Calculations on orthorhombic cesium rubidium gold germanide (Cs₃Rb₃Au₂Ge₈) in Pmm2 with MACE-MPA-0 (machine-learned potential) yield a shear sound speed (polycrystalline) of 1.351 km/s and an elastic Debye temperature θD of 135.8 K.